Calculated properties

With r²SCAN+rVV10, we obtain for Zn2SnSiAs4 [I-42m] a ΔH_f of -0.2 eV per atom. With r²SCAN, from the elastic constants, we obtain for Sc2InS4 [C2/m] a longitudinal elastic wave velocity of the polycrystalline aggregate of 4.60 km s⁻¹, a polycrystalline shear wave velocity v_s of 2.88 km s⁻¹ and a Debye temperature θ_D calculated from elastic constants of 324 K. Calculations on Ba2Re2O9 [P4/nmm] with DFT-PBEsol yield a mass density of 6.10 g/cm^3 and a decomposition energy (negative if stable) of -19 meV/atom. Calculations on Be2ClF7 [Cc] with r²SCAN+rVV10 yield a bulk elastic modulus of 20 GPa.